Calculated properties

Within r²SCAN+rVV10, one S atom on suspended monolayer hexagonal BN with a tetravacancy of one N and its three bonded neighbours (at the point of landing) (remark: bonds of the sheet break open) is found to have a distance from the centre plane of the sheet of 0.11 Å, a q_Bader(S) of 1.38 e, a PAW-sphere magnetic moment of S of 0.32 μB, a smallest separation between the guest sulfur and any nitrogen atom of the host sheet of 1.62 Å, a maximum atomic displacement in the sheet of 0.52 Å and a net spin moment of 0.00 μB. Within rev-vdW-DF2, SiH3 adsorbed on Si-terminated CoSi2(111) precovered with 2.7 Me-amd per nm² (1.49 nm² cell, Me-amd: N,N'-dimethylacetamidinate) (remark: the layer has a lower arrangement that the search missed) is found to have a q_Bader(ads) of -0.11 e, a Δφ on adsorption of 0.25 eV and a highest unscaled harmonic adsorbate frequency ω_max of 2073 cm⁻¹. Within r²SCAN, hafnium disilicide (HfSi2) (space group Cmcm, orthorhombic) (C49, cell axes c < a < b, shear loading in the (010)[100] system with the other stress components held at zero) is found to have a normal strain ε_n across the shear plane at γ = 1.4% of 0.0 %, a normal strain ε_n across the shear plane at γ = 3.5% of 0.2 %, a normal strain ε_n across the shear plane at γ = 7% of 0.7 %, a normal strain ε_n across the shear plane at γ = 10.5% of 1.5 %, a normal strain ε_n across the shear plane at γ = 14% of 2.8 % and a normal strain ε_n across the shear plane at γ = 17.5% of 4.7 %. Within HSE06 on r²SCAN geometries, a Zn atom (bonded to 4 O; 3.89 Å from the defect) at an O vacancy holding one H (charge +1; as H on metal; the missing O was bonded to 2 In and 2 Zn; nearest metals Zn at 1.9 Å, In at 2.0 Å, Zn at 2.3 Å, In at 2.4 Å and Ga at 3.4 Å) in a-InGaZnO4 model prepared by cooling at 3 K/ps (remark: such values missed their lab check; a learned potential made the glass) is found to have a ⁶⁷Zn quadrupole coupling constant (C_Q) of -25.0 MHz. a Ge dangling bond (backed by three Ge) near the interface of GeO2 on Ge(001) (1.5 Å into the Ge from interface 2, total charge 0, reaction: Ge• + NH3 → Ge-NH2 + H) was studied in r²SCAN+rVV10 (remark: one path at one site in one model; the bonds that change differ from those named; the released atom ends up bonded, not free; an end point may not be fully relaxed; may include a change elsewhere in the stack; not checked against measurements), where its activation energy for the reverse reaction, E_a,r equals 1.04 eV. An O atom (bonded to 1 In and 3 Zn; to 1 In and 2 Zn without the defect; 3.02 Å from the defect) at interstitial H (charge -1; as a hydroxyl; nearest metals Zn at 2.5 Å, Zn at 2.6 Å, Zn at 2.6 Å, Zn at 2.7 Å and In at 2.7 Å) in amorphous indium zinc oxide with an atomic In:Zn ratio of 1:5 was studied in r²SCAN (remark: such values missed their lab check; a learned potential made the glass; it may ionize in a larger cell; metals trap two of the electrons, and in HSE06 such forms are almost never as stable as charge +1; includes a lasting rearrangement of the glass), where its ¹⁷O quadrupolar coupling constant C_Q equals 1.73 MHz and its asymmetry parameter η of the electric field gradient tensor equals 0.74. anatase TiO2 (I41/amd) with Si on 1.56% of the Ti sites (4.6×10²⁰ cm⁻³) (periodic array of neutral dopants, at the undoped r2SCAN lattice, no spin-orbit coupling) was studied in LAK on r²SCAN geometries (remark: not checked against measurements; other states lie between the host-like edges), where its theoretical E_g between filled and empty bands (doped supercell, sampled k-points) equals 2.690 eV. Within HSE06 on r²SCAN geometries, an O atom (bonded to 3 Ga; 3.12 Å from the defect) at an O vacancy (charge 0; the missing O was bonded to 3 Ga; nearest metals Ga at 1.5 Å, Ga at 1.6 Å, Ga at 2.3 Å, In at 3.5 Å and Ga at 3.7 Å) in amorphous In-Ga oxide (In:Ga = 1:5) (remark: such values missed their lab check; a learned potential made the glass) is found to have a ¹⁷O quadrupolar coupling constant C_Q of 6.23 MHz. Within r²SCAN+rVV10, the removal of one surface atom as WO2Cl2(g) on HCl/m-WO3(001) at a coverage of 3.7 HCl per nm², starting from the clean surface (in-plane supercell area: 1.08 nm2) (remark: not checked against measurements; an upper bound) is found to have a ΔE_rem (minimum over sites found, any ligands supplied by the surface) of 4.14 eV. The N–F complex (N_O–F_O) in θ-alumina (charge -1, spin 1/2, on the O site with 3 Al at a mean 1.83 Å and the O site with 4 Al at a mean 1.93 Å, about C1 symmetry, nucleus: Al with 6 O at 1.78 to 2.04 Å, 3.23 Å from the atom with the most spin) was studied in PBEsol on HSE06 geometries (remark: this charge is never the stable one), where its quadrupole coupling constant C_Q(²⁷Al) equals -7.82 MHz and its site spin magnetisation (Voronoi-cell integration) equals 0.014 electrons. Within transition-state theory on r²SCAN+rVV10, the reaction O-Ni(dmamp)* + H2O → O-Ni(OH)* + Hdmamp (co-reactant's ligand exchange; following O-H* + Ni(dmamp)2 → O-Ni(dmamp)* + Hdmamp; the grafted Ni is bonded to one O and one OH of the surface; dmamp = 1-dimethylamino-2-methyl-2-propoxo) on α-cristobalite SiO2(101) terminated by 4.9 non-geminal single silanol groups per nm² (1.63 nm² simulation cell) (remark: this method missed its lab check on barriers; a lower path may exist; a spin crossing wasn't calculated; its electronic state is in doubt; the products lie above the transition state; the reference surface isn't in its lowest form; the reference surface relaxed to a lower form) is found to have a log10 of the rate in s⁻¹ per unoccupied site for gas-phase reactant at 1 Torr crossing the barrier at 100 °C of 2.4, a log10 of the rate in s⁻¹ per unoccupied site for gas-phase reactant at 1 Torr crossing the barrier at 200 °C of 2.2, a log10 of the rate in s⁻¹ per unoccupied site for gas-phase reactant at 1 Torr crossing the barrier at 300 °C of 2.1 and a log10 of the rate in s⁻¹ per unoccupied site for gas-phase reactant at 1 Torr crossing the barrier at 400 °C of 2.0. An ordered monolayer of the carboxylic acid C8H8O2 (R-COOH → RCOO* + H*, R = benzyl, H* on a surface anion) on bare wurtzite ZnO(10-10) (3.98 molecules per nm², 2 per cell) was studied in BEEF-vdW on rev-vdW-DF2 geometries (remark: this kind of calculation missed its lab check; such changes were mostly too negative), where its work function shift ΔΦ on coating (vacuum-level step, excluding band bending) equals -0.30 eV. Within ωB97M-V/SMD//B3LYP-D4, NH3-assisted hydrolysis of the Ge–Si bond in the SiGe cluster model GeH3-SiH3 in aqueous solution (3 extra explicit H2O, [etchant] = 1 M, direct route, no adduct) (remark: this method missed its lab check; no saddle was found, so a constrained structure stands in for it) is found to have an electronic energy of the first transition state relative to the separated reactants (Ge-O forms, Ge-Si breaks and H transfer) of 95.7 kJ/mol. Within r²SCAN, a Pd substitutional on Mo in molybdenum mononitride (MoN) (space group Pnma, orthorhombic) (remark: not checked against measurements; the perfect host can distort, which makes this less sure) is found to have a Pd impurity formation energy, referenced to bulk Pd and bulk Mo of 2.99 eV. An In substitutional on Sn in cassiterite (tin dioxide) (charge +1, spin 1, about C2v symmetry, nucleus: Sn with 6 O at 2.04 to 2.07 Å, 4.76 Å from the atom with the most spin, mean of 2 alike) was studied in HSE (remark: the isotropic part lacks core polarization), where its principal ¹¹⁹Sn hyperfine coupling constant of smallest magnitude equals 5.11 MHz, its A(¹¹⁹Sn) principal value (middle in magnitude) equals 5.24 MHz and its largest-magnitude principal value of the ¹¹⁹Sn hyperfine tensor equals 5.56 MHz. An F atom (bonded to Si; one of 2 alike) of intact adsorbed SiF4 on bare anatase TiO2(101) (coverage 0.86 per nm²) was studied in PBEsol ΔSCF on r²SCAN+rVV10 geometries (remark: not checked against measurements; at best metastable, as a reacted form is lower), where its ΔBE(F 1s) vs. F bonded to Si in SiF4(g) equals -3.04 eV. Within LAK on r²SCAN geometries, a Ga atom (bonded to 4 O; to 5 O without the defect; 2.24 Å from the defect) at an O vacancy (charge +2; the missing O was bonded to 1 Ga and 3 Zn; nearest metals Zn at 2.2 Å, Ga at 2.2 Å, Zn at 2.2 Å, Zn at 2.6 Å and Ga at 3.2 Å) in amorphous mixed oxide of indium, gallium and zinc in the atomic proportions 2:1:3 (remark: such values missed their lab check; a learned potential made the glass; includes a lasting rearrangement of the glass) is found to have a NQCC C_Q for Ga-71 of 9.1 MHz. Within PBE0-D3(BJ)/SMD//B3LYP-D4, the NH3-assisted oxidation by H2O2 in water of the Si-Ge bond in a SiH(OH)2-GeH3 cluster representing SiGe (stepwise oxidation by 1 molar preassociated etchant with 3 added explicit waters) (remark: this method missed its lab check; the change with temperature is unreliable; ωB97M-V's barriers for Ge and SiGe are far above those from measured etch rates) is found to have a decadic logarithm of the Eyring–Polanyi rate per bond in s⁻¹ at 80 °C with the pre-formed etchant complex at 1 mol dm⁻³ of 4.9. interstitial H in amorphous In-Ga-O with an In/Ga atomic ratio of 1/2 was studied in HSE (remark: a learned potential made the glass; the activation energy is too high, to judge by measurements), where its sample-to-sample σ of the long-range E_m referenced to the deepest site, q = +1 equals 0.18 eV. Within r²SCAN+rVV10, AsH3 adsorbed on the clean β-Si3N4(0001) surface (non-dissociative adsorption, θ = 0.67 nm⁻²) (remark: not checked against measurements; the surface is metastable, as it has a lower form; at best metastable, as a reacted form is lower in r2SCAN+rVV10) is found to have an adsorption energy, negative when adsorption is favourable of -1.56 eV. the gas-phase formation of CH3N(CH3)SiH2PH2 and H2 from SiH3N(CH3)2 and PH3 by protonolysis was studied in PW6B95-D3(BJ)//ωB97X-D3(BJ) (remark: the same calculation in ωB97M-V missed its lab check on activation energies), where its enthalpy of the singlet transition state relative to the separated reactants at 298 K equals 198.7 kJ/mol. gas-phase ligand exchange between NbI5 and TiCl4 to form NbClI4 and TiCl3I was studied in ωB97X-D3(BJ), where its first reactant's reacting Nb–I bond length equals 2.60 Å, its Nb-I Mayer BO (reacting bond, reactant 1) equals 1.27, its atomic charge of Nb in the first reactant from Hirshfeld population analysis equals 0.46 e, its reacting Ti-Cl bond distance in reactant 2 equals 2.16 Å, its Ti-Cl Mayer BO (reacting bond, reactant 2) equals 1.20 and its q_Hirshfeld(Ti) in reactant 2 equals 0.42 e. Within r²SCAN on HSE06 geometries, the Si–Al complex (Si_Hf–Al_Hf) in HZO (HfZrO4) (space group Pc, monoclinic) (ferroelectric orthorhombic phase with alternating (001) planes of Hf and Zr, q = 0, S = 1/2, near-C1 symmetry) (remark: a lower, rearranged state exists) is found to have a combined contribution of all aluminum atoms to the net spin magnetisation of -0.01 electrons, a combined contribution of all hafnium atoms to the net spin magnetisation of 0.00 electrons, a combined contribution of all oxygen atoms to the net spin magnetisation of 1.02 electrons, a combined contribution of all silicon atoms to the net spin magnetisation of 0.00 electrons and a combined contribution of all zirconium atoms to the net spin magnetisation of -0.01 electrons. Within HISS, a Si vacancy near the interface of HfO2/SiO2 on Si0.75Ge0.25(001) strained to Si (1.6 Å into the Si0.75Ge0.25 from interface 4, the lower (001) face of Si0.75Ge0.25 against SiO2, at a site bonded to 4 Si) (remark: one site in one model; includes a wider rearrangement of the stack; not converged with the cell's size; the same calculation in HSE06 missed its lab check) is found to have a Hubbard U of the defect level, U_eff, with q = -1 as the middle charge state of 0.63 eV. Within DD-PBE0 on HSE06 geometries, As on N's site next to B on Ga's site in wurtzite GaN (space group P63mc) (charge +1, spin 1/2, about Cs symmetry, nucleus: B with 3 N at 1.57 Å and 1 As at 2.22 Å, part of the defect, 2.22 Å from the atom with the most spin) is found to have a ¹¹B Fermi contact term A_iso of -15.8 MHz, a dipolar hyperfine coupling T of ¹¹B (A∥ = a_iso + 2T) of 5.15 MHz, a C_Q(¹¹B) of 2.34 MHz and a site spin magnetisation (Voronoi-cell integration) of 0.073 electrons. Within HSE06-D3(BJ)//r²SCAN+rVV10, the reaction Si-H* + SiH2(NMe2)2 → Si-SiH2(NMe2)* + HNMe2 (ligand exchange on a hydrogen-ended surface) on 2×1-reconstructed Si(100) surface with each dimer atom capped by a single hydrogen atom (computational cell spanning 1.18 nm^2) (remark: its k-points omit Γ, so the gap may be too wide) is found to have a theoretical electronic gap of the thin slab model with its surface states prior to the reaction step of 2.12 eV, a vacuum-aligned highest occupied eigenvalue of the initial slab of -5.50 eV, a pre-reaction slab LUMO (vs. vacuum) of -3.38 eV, a theoretical thin-slab band gap with surface states for the activated complex of 1.89 eV, a theoretical band gap of the thin slab after the reaction step (surface states included, any gas-phase product removed) of 2.12 eV and an E_HOMO (slab, vs. vacuum, after reaction, any gas product removed) of -5.25 eV. Ca-doped, O-deficient Pca2_1 HfO2 with Ca on 3.12% of cation sites and O vacancies on 1.56% (charge-compensating) plus 3.12% (uncompensated) of the O sites (σ = 0, one Hf31CaO61 SQS supercell, coherent polarization reversal with polar/spacer layer exchange) was studied in GGA-PBEsol (remark: not checked against measurements), where its transition-state energy for polarization switching, relative to the initial polar state equals 66.4 meV per formula unit, its energy difference between the reversed and initial states at fixed dopant positions equals 30.0 meV per formula unit and its P_sp (half the switching charge along c) equals 51.3 μC/cm2. Within HSE06 (partly with r²SCAN force constants) + T-matrix and Boltzmann transport, Se on O's site in bixbyite In2O3 (space group Ia-3) (charge +4, Se relaxed off the site, like an interstitial beside a vacancy, no free-carrier scattering, 1e20 defects/cm³) (remark: the same calculation in r2SCAN missed its lab check on dopants that give free carriers) is found to have a κ_lat at 300 K with the defects modeled as pure mass disorder of 12.4 W/(m·K). V_O near the a-Al2O3/β-Ga2O3(-201) interface (1.1 Å into the β-Ga2O3 from interface 1, at a site bonded to 3 Ga, Fermi level at the VBM of β-Ga2O3, against O2 molecules) was studied in r²SCAN (remark: one site in one model; not checked against measurements), where its defect formation energy E_f for q = +1 equals 3.23 eV and its defect formation energy E_f for q = 0 equals 4.37 eV. Within ωB97X-D3(BJ), the product complex (PC) for the ligand exchange Ga(CH3)3(g) + SiF4(g) → Ga(CH3)2F(g) + SiF3CH3(g) (S = 0) is found to have an entropy with respect to the infinitely separated reactants (298 K, 1 bar) of -131.3 J/(mol K) and a Hirshfeld partial charge summed over the first reactant's atoms of 0.24 e. Fe on In's site in zinc-blende InP (space group F-43m) (charge -1, spin 2, about D2d symmetry, nucleus: In with 4 P at 2.54 to 2.57 Å, 4.13 Å from the atom with the most spin, mean of 8 alike) was studied in r²SCAN on HSE06 geometries, where its site spin magnetisation (Voronoi-cell integration) equals 0.008 electrons. Within RPBE on r²SCAN geometries, Pd substituting for Ti in amorphous Ti47N33O20 (mean of the per-site values) (remark: not checked against measurements; a learned potential made the glass; only 2 sites gave a value; sites were chosen for an easy hop of the host's atom) is found to have an E_b(solute–V_Ti), neighbouring pair, positive for attraction of -0.47 eV and a ΔQ relative to Ti self-diffusion (ΔE_m − E_b, vacancy mechanism, E_b > 0 for attraction) of -0.15 eV.